First-principles data

According to MS2, Ba3MgTa2O9 (P-3m1) has a calculated smallest direct gap of 3.809 eV.
According to PET-OMat-S (machine-learned potential), Pd2Ge2TeSe (P21) has a bulk modulus of 91 GPa.